First-principles data

Al2GaCa6 [Immm]; DFT (r2SCAN); stiffness coefficient c11 53.5 GPa; stiffness coefficient c12 15.2 GPa; stiffness coefficient c13 19.1 GPa; stiffness coefficient c22 61.6 GPa; stiffness coefficient c23 14.8 GPa; stiffness coefficient c33 40.0 GPa